DFT results

## Nb9Sn4C6 [R-3m]
r2SCAN+rVV10 results
ρ: 8.26 g/cm³
signed distance to the hull of all other phases (positive above): 45 meV/atom
cohesive energy: 6.89 eV/atom
total DOS at the Fermi energy: 0.48 per eV per atom

## Ag30Cu4Te3I32 [P2]
r2SCAN+rVV10 results
ρ: 5.58 g/cm³
signed distance to the hull of all other phases (positive above): 79 meV/atom
cohesive energy: 2.57 eV/atom
total DOS at the Fermi energy: 0.14 per eV per atom